Within HSE06, the (11-20) surface plane of RbTlS (rubidium thallium sulfide) (space group P3m1) (10.7 Å film) is found to have a surface energy of 0.2 J m-2.
Within r2SCAN+rVV10, the (11-20) surface plane of TaNiSi (tantalum nickel silicide) (space group R-3m) (7.7 Å film) is found to have a surface energy of 2.5 J m-2.